DFT results

* zinc-blende cadmium telluride, H(i), charge -1, C2v symmetry: r2SCAN meta-GGA H–Cd separation averaged over 2 neighbours of the defect's hydrogen atom (64-site supercell, single-k-point sampling) 1.950 Å, total magnetic moment (spin contribution) 0 Bohr magnetons